Simulation summary

r2SCAN+rVV10 run on tBuCOOH adsorbed on Mo(110), with half a layer of O in threefold hollows (2×1), adsorbed as the whole molecule, 0.89 per square nanometre finished: shortest O_ads–Mo_surf bond distance = 2.22 Å, shortest H-bond length, O-H···O, measured from the adsorbate's H to the acceptor O = 1.45 Å, maximum adsorption-induced O–H bond length change = 0.073 Å, maximum adsorption-induced C–O bond length change = -0.071 Å, maximum change in C–C bond length upon adsorption = -0.012 Å